DFT results

[r2SCANh] LuScTa2O8 (P2), (001) in-plane biaxial strain of -1.5%: calculated Eg^dir = 5.624 eV